Formula & Symmetry & Case & Functional & Remark & Result \\
\hline
elementary step *SiBrI → *SiI + *Br on the Si/Ti-terminated (131) facet of TiSi2 (C54 structure, a < b < c) & - & - & r2SCAN+rVV10//rev-vdW-DF2 & not checked against measurements; a bond is so stretched that an adsorbate may be little more than its pieces & reaction energy with each species adsorbed separately -0.49 eV \\
clean (001) surface of AlAs in the c(4×4)β structure & - & neutral Sb atom on As's site, 1.28 nm² simulation cell & rev-vdW-DF2//r2SCAN+rVV10 & r2SCAN+rVV10 missed its lab check & ΔE_seg from layer 8 to the top layer (negative values favour segregation) -1.04 eV; segregation energy from the eighth atomic layer to the second atomic layer (a fourfold site next to two anions) (negative if favourable) -0.49 eV; segregation energy from the eighth atomic layer to the second atomic layer (a threefold site next to one anion) (negative if favourable) -0.59 eV; segregation energy from the eighth atomic layer to the fourth atomic layer (negative if favourable) -0.17 eV; E_seg, L8 → L6 (negative if favorable) 0.03 eV \\
c-BN & - & complex formed by Mg incorporated on the B sublattice and a vacant N site, charge +1, spin 1/2, about C3v symmetry, nucleus: B with 4 N at 1.54 to 1.61 Å, 2.36 Å from the atom with the most spin, mean of 3 alike & r2SCAN on HSE06 geometries & in a test radical the isotropic part was over 25% off the all-electron value & a_iso(¹¹B) 3.91 MHz; dipolar hyperfine coupling T of ¹¹B (A∥ = a_iso + 2T) 0.88 MHz \\
hexagonal La2O3(0001) with 11.6 HF nm⁻² adsorbed on the initially clean surface & - & removal of one surface atom as LaF3(g), in-plane supercell area: 1.20 nm2 & rev-vdW-DF2//r2SCAN+rVV10 & not checked against measurements; a rebuilt layer, which a real surface needn't reach; an upper bound & removal energy at the easiest site found, with any ligands taken from the surface 3.75 eV \\
V_O defect in amorphous In-Sn oxide, In/Sn = 9/1 & - & mean over 6 O sites surrounded by 4 In, EF at the conduction-band minimum, referenced to ½O2 & HSE06 hybrid DFT & a learned potential made the glass; not checked against measurements; some of its traps are shallow in r2SCAN, and may ionise in a larger cell; at some sites another trap is over 1 eV lower & formation energy in charge state 0 3.34 eV \\
aniline adsorbed on α-cristobalite SiO2(101) with 4.9 Si-H per nm² & - & coverage 0.61 per nm², intact & r2SCAN+rVV10 & - & energy cost of deforming the surface to its adsorbed geometry 0.03 eV; molecular deformation energy on adsorption 0.00 eV; interaction energy between the deformed adsorbate and the deformed surface -0.48 eV; nonlocal correlation contribution to the adsorption energy (dispersion) -0.28 eV \\
the aqueous cleavage of the Si-O bond of Si(CH3)(OH)2-OSiH3 (a cluster model of a low-k organosilicate) by HF2⁻ & - & 4 further explicit waters, etchant at 1 mol/L, associative path & ωB97M-V/C-PCM//B3LYP-D4 & this method missed its lab check; the change with temperature is unreliable & log10 of the per-bond transition state theory rate in s⁻¹ at 80 °C in 1 M etchant 2.7 \\
reaction Al(hfac)I* → Al(hfac)* + I* on Al/Cu-terminated θ-CuAl2(101) & - & hfac: hexafluoroacetylacetonate & optB88-vdW//rev-vdW-DF2 & this method puts whole depositions too far uphill & reaction energy with each species adsorbed separately 0.26 eV \\
polar o-HfO2 co-doped on the cation sublattice with Y (12.5%) and Mo (6.25%) & - & zero external stress, one Hf26Y4Mo2O64 SQS supercell, one domain, index 1 for the long axis and 3 for the polar axis, pointing along P relative to fluorite & GGA-PBEsol & not checked against measurements & piezo coefficient d33 -2.6 pm/V; piezo coefficient d31 -5.1 pm/V; piezo coefficient d32 -1.9 pm/V; piezo coefficient d15 -4.3 pm/V; piezo coefficient d24 8.2 pm/V; effective thin-film piezoelectric constant d33,f, clamped in plane, along c -4.58 pm/V \\
one Pt atom on free-standing monolayer 1H-MoS2 with one S vacancy in the top face, under 4% biaxial tensile strain & - & - & r2SCAN+rVV10 & not checked against measurements & activation energy for passing through the sheet from above, starting from the landing site 3.79 eV; bottom-to-top penetration barrier (Eb) from the as-landed adsorbed state 0.95 eV \\
tetragonal HfO2 (P42/nmc) with anion-sublattice substitution of 1.56% N and 1.56% H & - & σ = 0, Hf32O62NH supercell & r2SCAN+rVV10 & - & theoretical density 10.595 g/cc; effective polar phonon wavenumber 150 cm-1 \\
Ga vacancy near the interface of a SiO2 layer on a GaN(1-100) substrate & - & 4.3 Å into the GaN from interface 2, site bonded to 4 N & HSE06 hybrid DFT & one site in one model & total spin magnetization in charge state -2 1 Bohr magnetons; minimum nitrogen–nitrogen separation across the vacancy in the -2 charge state 3.48 Å; maximum Hirshfeld spin moment on a single atom (N), charge state -2 0.75 Bohr magnetons \\
bare β-Ga2O3(010) & - & ordered monolayer of the sulfonic acid C12H26O3S (R-SO3H → RSO3* + H*, R = dodecyl, H* on a surface anion), packing density 1.46 molecules/nm², 1 per supercell & r2SCAN+rVV10 on rev-vdW-DF2 geometries & not checked against measurements; the uncoated surface has a lower, rebuilt form & reaction energy per molecule relative to the uncoated surface and gas-phase molecules (negative = favorable) -4.61 eV \\
orthorhombic Co2Si & Pnma & anti-site disordering, degree of long-range order 0.51 on a scale from 0 (random) to 1 (ordered), ferromagnetic initial guess & GGA-PBEsol & a cell changed shape, which a film might not allow & RMS atomic displacement from lattice sites 0.37 Å; maximum principal strain across cells, referenced to the volume-matched perfect crystal, with an uncertainty of up to 2 percentage points 6.1 % \\
tetragonal IrO2 & P42/mnm & Ti diffusing by the vacancy mechanism, on the Ir sublattice, in a pair with one Ir vacancy & r2SCAN meta-GGA & not checked against measurements & vacancy–solute binding energy, positive for attraction 0.28 eV \\
2H-WSe2:Br (P63/mmc, [Br] = 3.2×10²⁰ cm⁻³, 1% of Se sites) & - & layered bulk, periodic dopants (q = 0), undoped r2SCAN+rVV10 cell, w/o SOC & r2SCAN on r2SCAN+rVV10 geometries & the same calculation in HSE06 missed its lab check & theoretical doping-induced band gap change between the host-like band edges -0.036 eV \\
dissociation of adsorbed Ta(N(CH3)2)5(NH3) into adsorbed Ta(N(CH3)2)4(NH3) and adsorbed N(CH3)2 on N-terminated ε-TaN(10-11) & - & - & r2SCAN+rVV10//rev-vdW-DF2 & the same calculation in rev-vdW-DF2 missed its lab check & reaction barrier measured from the adsorbed reactant 0.02 eV \\
the product complex of the gas-phase silylation WH2Cp2 + Si2Cl6 → WH(SiCl3)Cp2 + SiHCl3 & - & singlet & PBE0-D3(BJ)//ωB97X-D3(BJ) & not checked against measurements & enthalpy relative to the separated reactants at 298 K -105.1 kJ/mol \\
rutile GeO2 & - & Tc incorporated on the Ge sublattice, charge 0, spin 3/2, about D2h symmetry, nucleus: O with 3 Ge at 1.88 to 1.91 Å, 3.93 Å from the atom with the most spin, mean of 8 alike & HSE06 hybrid DFT & - & ¹⁷O hyperfine coupling (Axx + Ayy + Azz)/3 -0.66 MHz; ¹⁷O anisotropic HFCC A_aniso (A∥ = A_iso + 2A_aniso) -0.26 MHz; ¹⁷O NQCC 8.00 MHz; asymmetry parameter η 0.08; Voronoi spin population of the atom 0.002 electrons; integrated p spin density inside the atomic PAW sphere 0.002 electrons \\
a single Ni adatom at an A step (with a square microfacet) of Au(111) & - & - & transition-state theory on PBEsol with r2SCAN+rVV10's prefactor & the same calculation in r2SCAN+rVV10 missed its lab check on barriers & hop frequency per pathway for crossing the descending step at 25 °C 110 s⁻¹; hop frequency per pathway for crossing the descending step at 100 °C 14000 s⁻¹; hop frequency per pathway for crossing the descending step at 250 °C 3.6e+06 s⁻¹; hop frequency per pathway for crossing the descending step at 400 °C 7.6e+07 s⁻¹ \\
rutile SnO2 & P42/mnm & Mg incorporated on the Sn sublattice, defect charge -1, spin moment 1 μB, 1×10²⁰ defects per cm³, phonon-electron scattering not included & r2SCAN + T-matrix and Boltzmann transport & this method missed its lab check on dopants that give free carriers; the defect's scattering is probably a little low; leaves out scattering by the defect's spin or reorientation; the change in the bonds probably reaches beyond the atoms calculated; sensitive to a small gap between the defect's levels & κL (⊥ c, 300 K) 29.1 W/m·K; κL ∥ c at 300 K 39.3 W/m·K \\
protolysis of Rh(EtCp)(CO)2 with HBr in the gas phase, yielding RhBr(CO)2 + EtCpH & - & EtCpH: 1-ethylcyclopentadiene & PW6B95-D3(BJ)//ωB97X-D3(BJ) & the same calculation in ωB97M-V missed its lab check on activation energies; the saddle lies below the separated products & enthalpy of the singlet transition state relative to the separated reactants at 298 K 73.4 kJ/mol \\
COOH adsorbed on CO-precovered Ir(211) with 9.1 CO per nm² & - & periodic surface cell of 1.09 square nanometres & rev-vdW-DF2 & - & nearest surface Ir distance from adsorbate O 2.15 Å; nearest surface Ir distance from adsorbate C 2.01 Å; largest O-C bond length inside the adsorbate 1.32 Å; intramolecular O–H bond length of the adsorbed species 0.99 Å \\
Cl on O's site in amorphous In-Zn oxide (In:Zn = 2:1) & - & at an O site originally bonded to In at 2.05 Å, In at 2.10 Å, In at 2.20 Å, In at 2.34 Å & HSE06 (relaxed in HSE06) & a learned potential made the glass; not checked against measurements; one site in one model & Fermi level, counted upwards from the conduction band minimum, at which the ion takes two electrons and parts into a neutral O vacancy and a distant ion (charge +1) 0.70 eV \\
a-SiO2 (1 OH : 6 Si) with a single Ge interstitial & - & Fermi energy at midgap & PBEsol on r2SCAN geometries & not checked against measurements; the glass is a bond-switching model; no lower charge was tried & most stable charge state 0.00 e \\
baddeleyite-type HfO2 & - & complex formed by Al incorporated on the Hf sublattice and Al incorporated on the Hf sublattice, global-minimum configuration found for each charge state & HSE06 hybrid DFT & its two charges lie on unlike sites or axes; not checked against measurements & thermodynamic transition level ε(0/-2) relative to the valence band maximum at a hydrostatic volumetric strain of -1.5% 1.816 eV; thermodynamic transition level ε(0/-2) relative to the valence band maximum at a hydrostatic volumetric strain of +1.5% 1.768 eV; ε(0/-2) − E_VBM at -2% biaxial (001) strain 1.961 eV; ε(0/-2) − E_VBM at +2% biaxial (001) strain 1.685 eV; defect level E(0/-2) − Ev, uniaxially stressed along [100] to -1% strain 1.830 eV; defect level E(0/-2) − Ev, uniaxially stressed along [100] to +1% strain 1.733 eV \\
HfZrO4 & Pc & Ga on Hf's site next to Ti on Hf's site, an ordered alloy, in its lowest form at each charge & r2SCAN meta-GGA & the pair may not be bound; not checked against measurements & (−2/−3) defect level above the top of the valence band 4.32 eV; pressure coefficient of the (-2/-3) transition level relative to the valence band maximum 25 meV/GPa; pressure coefficient of the depth of the (-2/-3) charge transition level below the conduction band edge -12 meV/GPa \\
In-Zn-O in the amorphous phase (In:Zn at. ratio 1:5) & - & 60 Zn atoms, non-defective cell, melt-quench realization 3 & HSE06 on r2SCAN geometries & such values missed their lab check; a learned potential made the glass & ⁶⁷Zn C_Q magnitude averaged over all sites 20.9 MHz; mean absolute ⁶⁷Zn C_Q of the 53 ZnO4 sites 20.2 MHz; mean absolute ⁶⁷Zn C_Q of the 6 ZnO5 sites 20.9 MHz \\
cluster of 3 Ni atoms on the bare TiC(100) surface & - & most favorable stacked or standing-up configuration & r2SCAN+rVV10 & - & shortest Ni-Ni distance in the cluster 2.25 Å; shortest distance to a surface C atom 1.93 Å; cluster net charge from Bader analysis 0.17 e; total Hirshfeld spin moment of the cluster 2.5 Bohr magnetons; cluster/support interaction energy with the isolated cluster kept at its adsorbed geometry (positive for attraction) 5.22 eV \\
Hf0.5Zr0.5O2:Sn (Pca2₁, Sn on 6.25% of cation sites) & - & uniform switching through the tetragonal structure, (111) film, ε_biax = -2%, one quasirandom Hf15Zr15Sn2O64 cell & DFT-LDA & the same calculation in r2SCAN+rVV10 missed its lab check; real films switch at far lower fields & theoretical intrinsic coercivity from the steepest slope of the polarization-reversal path, forward 11.6 MV/cm; backward-switching intrinsic Ec, from the steepest gradient of the energy–polarization path 11.5 MV/cm \\
uncharged 180° domain wall in an SnS-type monolayer of Pb2STe (Pb and S above, Pb and Te below) & - & two domain walls in 10 unit cells, started at a row with the metal on top & DFT-LDA & not checked against measurements; the wall may be at a saddle, and functionals differ widely & domain wall formation energy (< 0 when stripe domains are lower in energy) 14.04 meV/Å; wDW from the steepest inter-row gradient 8.4 Å; maximum polar displacement within a domain as a fraction of the single-domain value 1 \\
amorphous phase of In-Ga-Zn-O with 2:1:3 cation stoichiometry & - & O atom (bonded to 2 In and 2 Zn; to 2 In and 1 Zn without the defect; 3.89 Å from the defect) at interstitial H (charge -1; as a hydroxyl; nearest metals Zn at 2.5 Å, In at 2.5 Å, Zn at 2.5 Å, Zn at 2.6 Å and In at 2.7 Å) & LAK on r2SCAN geometries & such values missed their lab check; a learned potential made the glass; it may ionize in a larger cell; metals trap two of the electrons, and in HSE06 such forms are almost never as stable as charge +1 & C_Q(¹⁷O) 2.93 MHz \\